Computed values

formula & system & functional & remark & result \\
\hline
gas-phase oxidative addition of SiH$_{2}$Cl$_{2}$ to the rhodium complex Rh(hfac)(CO), yielding Rh(SiH$_{2}$Cl)(hfac)Cl(CO) & hfac: hexafluoroacetylacetonate & ωB97M-V//ωB97X-D3(BJ) & this method missed its lab check on transition metals' reaction enthalpies & enthalpy of reaction at 298 K -104.7 kJ/mol; Gibbs free energy of the products relative to the reactants at 100 °C and 1 bar -36.1 kJ/mol; Gibbs free energy of the products relative to the reactants at 200 °C and 1 bar -16.8 kJ/mol; Gibbs free energy of the products relative to the reactants at 300 °C and 1 bar 2.3 kJ/mol; Gibbs free energy of the products relative to the reactants at 400 °C and 1 bar 21.4 kJ/mol \\
amorphous SiOₓ with x = 1.75 (modelled as Si40O70) & one He atom & rev-vdW-DF2 on r2SCAN+rVV10 geometries & not checked against measurements; the glass is a bond-switching model & median permeation activation energy E$_{P}$ (5 cells, maximum along the most favorable pathway through the glass, measured from the free gas) 0.26 eV \\
Ir atom dissolved interstitially in amorphous Ga$_{2}$O$_{3}$ & charge +3, Fermi level at mid-gap, mean over cells' lowest sites & HSE06 on r2SCAN geometries & not checked against measurements; a learned potential made the glass; the glass settled further in some cells & solution energy relative to an isolated Ir atom -6.23 eV \\
missing oxygen atom in the amorphous InGaZnO$_{4}$ network & 168-atom sample no. 4 & HISS + transition-state theory with r2SCAN prefactors & a learned potential made the glass; not checked against measurements & lg(D$_{0}$ / cm² s⁻¹), charge state +2, Arrhenius fit over 100–400 °C -0.8 \\
the reaction BH3* → BH2* + H* on Rh(111) precovered with 1.3 hfac per nm² & 1.57 nm² cell, hfac: hexafluoroacetylacetonate & r2SCAN+rVV10//rev-vdW-DF2 & the same calculation in rev-vdW-DF2 missed its lab check on clean surfaces' barriers; the slab's lower magnetic state isn't used & E$_{a}$ from the adsorbed reactant 0.15 eV; reverse reaction barrier with respect to separately adsorbed products 0.20 eV \\
a bilayer of WSSe (Se-W-S from the bottom) on WSSe (S-W-Se from the bottom) with its upper layer shifted 5/12 of the cell's long diagonal from AbA AbA stacking & under a vertical pressure of 8 GPa, sites lettered from the bottom, anions in capitals, AbA BcB is at 1/3 & r2SCAN+rVV10 & not checked against measurements & stacking energy (enthalpy) relative to AbA BcB 30.43 meV per unit cell; interlayer distance between facing atomic planes 2.833 Å; dipole potential step (upper vacuum relative to lower vacuum) -72.0 mV \\
SiH$_{3}$N(CH$_{3}$)$_{2}$(ads) → N(CH$_{3}$)$_{2}$(ads) + SiH$_{3}$(ads) on Si-terminated MoSi$_{2}$(112) (tetragonal phase) precovered with 8.1×10¹⁴ Cl atoms/cm² & 1.24 nm² cell & optB88-vdW//rev-vdW-DF2 & the same calculation in rev-vdW-DF2 missed its lab check on clean surfaces' barriers; the surface itself rearranges; the layer has a lower arrangement that the search missed; the layer rearranges into a higher form than its reference, and a lower one may exist; may include a further rebuilding of the surface & E$_{a}$ from the adsorbed reactant 3.38 eV \\
gaseous TiO & name: titanium monoxide & binary-encounter-Bethe (BEB) theory on G0W0 levels//ωB97X-D3(BJ) & not checked against measurements & Maxwellian-averaged ionization rate coefficient at an electron temperature of 2 eV 8.3e-16 m³/s; Maxwellian-averaged ionization rate coefficient at an electron temperature of 3 eV 4e-15 m³/s; Maxwellian-averaged ionization rate coefficient at an electron temperature of 5 eV 1.7e-14 m³/s; Maxwellian-averaged ionization rate coefficient at an electron temperature of 10 eV 6e-14 m³/s \\